DFT results

LiCuGa2Se4 in I-42m, tellurium dopant on a selenium site, 5% Te
functional: HSE06
computed maximum bandgap in the neighbourhood of the Fermi energy: 1.505 eV
computed ε(lowest unoccupied) − ε(highest occupied): 1.505 eV

TaS2 in R-3m, gallium dopant on a tantalum site, 1 in 8
functional: r2SCAN
DOS within ~0.4 eV of E_F: 0.395 states/eV per atom

(100)-oriented RhAg2F8 surface in C2/m, 4.8 Å film
functional: AM05
remark: doubtful: it includes the strain energy of another functional's geometry
specific surface energy: 0.19 J m-2

La2Ni3ZnSi4 in P-4m2, neutral silicon self-interstitial, 30-atom cell, from the pure elements
functional: BEEF-vdW
remark: doubtful: it includes the strain energy of another functional's geometry
formation energy E_f: 2.08 eV

ordered Sr1.5Ca0.5Zn, thin (110)-oriented layer, about 8 Å thick, with Y for the outermost Ca
functional: HSE06
computed energy gap: 0.00 eV

(11-20)-oriented Pb2SnS2Te surface in P-3m1, 8.5 Å film
functional: HSE06
VBM depth below vacuum: 4.83 eV

(100)-oriented BaGa3Al surface in I4mm, 6.8 Å film
functional: r2SCAN+SOC
DOS within ~0.2 eV of E_F: 0.551 states/eV per atom

zinc-blende Si0.5Ge0.5 in F-43m, rhodium dopant on a silicon site, 1 in 16
functional: HSE06
computed maximum bandgap in the neighbourhood of the Fermi energy: 0.688 eV
computed ε(lowest unoccupied) − ε(highest occupied): 0.000 eV
lab value: Si0.5Ge0.5 (alloy, amorphous): optical gap = 1.43 eV (film, hydrogenated a-Si,Ge:H, about 50 at.% Ge, magnetron sputtered, Tauc plot)

ZrTa2Ir9 in P4/mmm, neutral iridium vacancy (site 3 of 4), 24-atom cell, from the pure elements
functional: AM05
remark: doubtful: it includes the strain energy of another functional's geometry
formation energy E_f: 3.77 eV

(11-20)-oriented Li2PbF6 surface in P-31m, 5.0 Å film
functional: PBEsol
average distance from each atom to its closest neighbor: 1.937 angstrom
distance between the top and bottom atomic planes of the slab: 3.787 angstrom
minimum atomic pair distance r_min: 1.871 angstrom

ordered Ta0.75Nb0.25AsSe in C2
functional: HSE06
remark: doubtful: the cell and its end members may not have kept one structure
alloy formation enthalpy from the Immm parent compounds TaAsSe and NbAsSe: -1.569 meV/atom

ordered Sn0.5Ge0.5Te, sulfur dopant on a tellurium site (5-fold site) in a sheet, 1 in 18
functional: r2SCAN
lattice parameter a: 4.279 angstrom
unit-cell parameter b: 4.740 angstrom
vertical height h between the lowest and highest atoms: 3.032 angstrom
average distance from the impurity site to the 5 nearest atoms: 2.936 angstrom
relative variation of the area per atom: -0.926 %

Pb2Bi2S5 in P-3m1, nanosheet, 2 layers
functional: HSE06
computed energy gap: 1.33 eV

Au5Ag3In6Sn2 in Pmm2, neutral Sn-on-In antisite (site 1 of 4), 32-atom cell
functional: PBEsol
DOS within ~0.4 eV of E_F: 0.312 states/eV per atom

Ag2WSe4, tantalum dopant on a tungsten site in a sheet, 1 in 4
functional: N12-SX
computed maximum bandgap in the neighbourhood of the Fermi energy: 1.476 eV
largest single-site spin moment (m_max): 0.066 Bohr magnetons

MoPt2Cu in P4/mmm, W substituting for Mo, 1 in 8
functional: rVV10
remark: doubtful: it includes the strain energy of another functional's geometry
ΔE_sub: 0.10 eV

Ni5Ga2Sb in I4/mmm, neutral gallium-on-antimony antisite defect, 32-atom cell
functional: v2-sregTM
DOS within ~0.4 eV of E_F: 0.566 states/eV per atom

ScNb2B6 in P6/mmm
functional: HSE06
remark: doubtful: it includes the strain energy of another functional's geometry
formation enthalpy: -0.95 eV per atom

BaCuBi in P-6m2, silver dopant on a copper site, 1 in 8
functional: r2SCAN
ΔE_sub: -0.25 eV

Nb2Ge in I4/mcm, hafnium dopant on a niobium site, 1 in 16
functional: r2SCAN
lattice parameter a: 6.216 angstrom
unit cell dimension c: 5.324 angstrom
average distance from the impurity site to the 15 nearest atoms: 3.100 angstrom
per-atom volume change ΔV/V_0: 0.675 %

Rb2Mo3As3 in P-6m2
functional: r2SCAN+D3(BJ)-ATM
DOS within ~0.4 eV of E_F: 0.500 states/eV per atom

(100)-oriented ordered GaP0.2As0.8 surface in Imm2, 4.0 Å film
functional: r2SCAN
computed energy gap: 1.97 eV
lab value: GaP0.2As0.8 (alloy, F-43m): band gap = 1.67 eV (polycrystal, 1e+17 carriers per cm³, 300 K, direct, electroreflectance)

V3C, thin (100)-oriented layer, about 8 Å thick
functional: GAM
net magnetic moment μ: 0.32 μ_B/atom

Mo3N2 in R-3m, (10-11) surface, 9.8 Å film
functional: r2SCAN
average distance from each atom to its closest neighbor: 2.110 angstrom
distance between the top and bottom atomic planes of the slab: 8.316 angstrom
minimum atomic pair distance r_min: 2.062 angstrom